Calculated properties

[the RPA on parting layers (on PBEsol's orbitals, with r²SCAN+D4's spacing and relaxation)] VO2(IO3) [No. 7]: E_exf (RPA) = 33.9 meV/Å²
[HSE06 hybrid DFT] Ba3Pu2O7 [Cmc21]: theoretical E_gap = 2.89 eV
[r2SCAN meta-GGA] Ni4Cu20Be22PbSn [No. 38]: calculated density = 6.68 g/cc, energy relative to competing phases = 31 meV atom⁻¹, E_coh = 4.01 eV/atom, total DOS at the Fermi energy = 0.29 per eV per atom
[r2SCAN meta-GGA] Mn2Fe3As4 [No. 84]: magnetic moment = 0.00 μ_B/atom
[r²SCAN+rVV10] CsRb(SH)(SeH) [No. 11]: volume per atom = 29.1 Å³ per atom
[r2SCAN meta-GGA] Co3Rh [C2/m], no spin: formation enthalpy = 0.47 eV/atom
[HSE06 hybrid DFT] K2TaNbO6 [P4mm]: theoretical E_gap = 3.24 eV [expt.: KTa0.5Nb0.5O3 (alloy): band gap 3.6 eV]
[r²SCAN+rVV10] Hf3SiS8 [No. 12]: formation enthalpy = -1.50 eV/atom
[r2SCAN meta-GGA] Ag: rigidity modulus = 29 GPa, E-modulus = 80 GPa [expt.: shear modulus 30.3 GPa (293 K, isotropic aggregate), Young's modulus 83 GPa (bulk reference value)]
[r²SCAN+rVV10] PbGe5O12 [P-31m]: formation enthalpy = -1.70 eV/atom
[DD-r²SCANH with spin-orbit coupling] RbKSi2 [P-42c]: offset of the lowest direct gap above the band gap computed with DD-r²SCANH = 0.06 eV
[r²SCAN+rVV10] Ta5Bi2Te2 [No. 123]: magnetic moment = 0.00 μ_B/atom